First-principles data

Formula	Symmetry	System	Method	Electron affinity (EA) [eV]
cubic NiP2	Pa-3	(001) surface, 13.5 Å film	DFT (r2SCAN)	4.97
ilmenite-type zinc metagermanate	-	(11-20) slab, 10.1 Å thick	DFT (PBE)	5.59
orthorhombic ordered Sr2Mg0.5Zn0.5N2	Cmmm, #65	(100) slab, 10.8 Å thick	DFT (PBEsol)	2.93
silica	-	film with its surfaces parallel to the (001) planes, thickness ≈ 9 Å, Se substituted for the outermost O	HSEsol	3.75